DFT (r2SCAN) run on W (Im-3m), migration of the F interstitial, at the highest-energy saddle point for 3D diffusion, F coordinated by 5 W finished: shortest F-W interatomic distance = 1.98 Å, distance from F to the nearest ideal W lattice site = 1.65 Å, F jump distance = 1.12 Å